crystal & symmetry & system & theory & result \\
\hline
Ga$_2$LaMgNi$_2$ & P-3m1 & (11-20) facet, 4.2 Å film & GGA-PBEsol & work function 3.78 eV \\
Sr2Ni3 & P-3m1 & - & GGA-PBEsol & bulk modulus 41 GPa \\